{"compound": "Au4Ag2Sn3", "space_group": "#12", "method": "r²SCAN", "mean separation ⟨d⟩ between tin and its 11 closest neighbors [angstrom]": 3.052}